DFT results

At the r²SCAN with HSE06 band edges level, interstitial Ba in triclinic Ba3Nb2O18P4 (space group P-1) (remark: further charges may be stable) shows an emission FWHM at 300 K for hole capture in charge state +1 of 0.64 eV.

At the r²SCAN with HSE06 band edges level, a substitutional F impurity at the O site in rutile HfO2 shows an emission FWHM at 300 K for hole capture in charge state 0 of 0.63 eV.

According to HSE06, a Mg interstitial in diamond-cubic Ge (space group Fd-3m) (remark: further charges may be stable) has a (+1/+2) level relative to the valence band maximum of 0.77 eV, a (+1/+2) level's depth below the conduction band minimum of 0.00 eV, a (0/+1) level relative to the valence band maximum of 0.77 eV and a (0/+1) level's depth below the conduction band minimum of 0.00 eV.

According to HSE06, the (101) surface of AgGaTeSe (space group I212121) (ending in Ag over Se, from the bulk band edges) has an electron affinity χ of 4.28 eV.

At the HSE06 level, a substitutional Sn impurity at the Bi site in tetragonal Cu2BiLaO2Se2 (space group P4mm) shows a (−1/0) level relative to the valence band maximum of 0.01 eV and a (−1/0) level's depth below the conduction band minimum of 1.00 eV.

At the r²SCAN+rVV10 level, the (103) surface of Ag2MgSnTe4 (space group I-4) (ending in Te over Mg, Te and Ag and, on the other side, ending in Sn over Te and Ag) shows an average surface energy of the two slab faces of 0.46 J m-2 and an isotropic part of the mean tensile surface stress of 0.1 N/m.

According to r2SCAN, the (1 1 0) monoclinic Ru3Sr2O8 surface (space group C2/m) (top layer O, then O and Sr) has an on-site magnetic moment μ of the outermost Ru atoms of 0.01 μB.

According to r2SCAN, the In-H pair (In_Cd–H_i) in cubic CdTe has a (0/+2) level relative to the valence band maximum of 0.46 eV.

According to r2SCAN, the (0 1 0) marcasite FeTe2 surface (space group Pnnm) (top layer Te, then Fe, from the bulk band edges) has an electron affinity χ of 4.30 eV.

According to r2SCAN, a dilute Mn impurity in hexagonal Ga2CoZr6 (space group P-62m) (remark: it replaces Ga) has a solution enthalpy at the solid solubility limit of 0.28 eV, a volume change ΔV of 0.3 Å³ per solute atom and a magnetic moment of the solute atom of -3.8 μB.

According to r²SCAN with HSE06 band edges, a substitutional C impurity at the O site in orthorhombic Y3O4Br (space group Cmcm) (Wyckoff position 8f (0, 0.27, 0.09)) (remark: further charges may be stable) has an unpaired electron number in the q = +4 state of 0.00, an unpaired electron number in the q = +3 state of 1, an unpaired electron number in the q = +2 state of 2, an unpaired electron number in the q = +1 state of 1, an unpaired electron number in the q = 0 state of 2 and an unpaired electron number in the q = -1 state of 1.

At the r2SCAN level, the (0 0 1) orthorhombic CuBaO2 surface (space group Cmcm) (top layer CuBaO2, then CuBaO2, pattern: 2 of 2 that end so, from the bulk band edges) shows a valence band maximum below the vacuum level of 3.59 eV.

According to r2SCAN, the (11-20) rhombohedral ordered ZnSe0.5S0.5 surface (space group R3m) (top layer Zn2SeS, then Zn2SeS, from the bulk band edges) has a valence band maximum below the vacuum level of 5.96 eV.

According to r²SCAN with HSE06 band edges, an O vacancy defect in monoclinic Nb2ZrZnO8 (space group P2) (2e site (0.28, 0.8, 0.81)) (remark: further charges may be stable) has a ZPL energy for hole capture by the +1 charge state of 3.59 eV, a d_FC (hole capture, initial charge state +1) of 1.05 eV, a mean phonon energy ħω for hole capture at q = +1 of 62 meV, a lower limit on the Huang–Rhys factor for hole capture by a center of charge +1 of 16.9, a classical barrier for nonradiative hole capture in charge state +1 of 1.53 eV and an emission peak energy for radiative hole capture in charge state +1 of 2.54 eV.

At the r²SCAN with HSE06 band edges level, Zn on Cd's site in Cd2ZnS3 (space group Imm2) (in the growth that favours it most) shows a defect formation energy at mid-gap of 0.05 eV.

According to r2SCAN, a neutral O vacancy defect in beta-pyrochlore Os2KO6 (O-rich growth conditions) has a formation energy without structural relaxation of 3.75 eV and a Δμ_tot of 0.1 μB.

At the r2SCAN level, the (0 1 0) monoclinic Pt3NiB2 surface (space group C2/m) (top layer Pt3NiB2, then Pt3NiB2) shows an E_vac − E_F of 5.20 eV.

According to r2SCAN, the (110) surface of α′-Ag3In (space group Pm-3m) (ending in half a plane of Ag over AgIn) has an E_surf of 0.87 J m-2.

According to r2SCAN, a neutral Sc vacancy defect in orthorhombic FeScB4 (space group Pbam) (Sc-rich growth conditions) has a formation energy without structural relaxation of 5.18 eV and a Δμ_tot of 0.0 μB.

According to RPA+ on r²SCAN's orbitals, migration of the He interstitial in α-quartz SiO2 (charge state 0) (remark: this method missed its lab check) has a migration energy barrier in the [0 0 1] direction of 0.27 eV.

According to r2SCAN, the (1 0 0) titanite-type CaGe2O5 surface (space group C2/c) (top layer O, then O and CaGe2O) has an E_surf of 0.68 J m-2.

At the r²SCAN with HSE06 band edges level, a substitutional N impurity at the S site in orthorhombic ordered Cd0.5Zn0.5S (space group Pna2_1) (Wyckoff position 4a at (0.07, 0.61, 0.64), chemical potentials most favourable to the defect) (remark: further charges may be stable) shows a defect formation energy of the +2 charge state for E_F at the valence band edge of 2.80 eV, a defect formation energy of the +1 charge state for E_F at the valence band edge of 3.02 eV, a defect formation energy of the 0 charge state for E_F at the valence band edge of 3.14 eV and a defect formation energy of the -1 charge state for E_F at the valence band edge of 3.86 eV.

At the r²SCAN with HSE06 band edges level, a Cd vacancy defect in stannite CdCu2GeSe4 (under the most favorable growth conditions for the defect) (remark: further charges may be stable) shows a defect formation energy of the 0 charge state for E_F at the valence band edge of 1.72 eV, a defect formation energy of the -1 charge state for E_F at the valence band edge of 1.77 eV and a defect formation energy of the -2 charge state for E_F at the valence band edge of 1.97 eV.

At the HSE06 level, a Zn vacancy defect in triclinic InZn3AgS5 (space group P1) (site 1a: 0.5 0.34 0.01) (remark: further charges may be stable) shows a (0/+2) level relative to the valence band maximum of 0.26 eV, a (0/+2) level's depth below the conduction band minimum of 2.15 eV, a (−2/0) level relative to the valence band maximum of 0.86 eV and a (−2/0) level's depth below the conduction band minimum of 1.55 eV.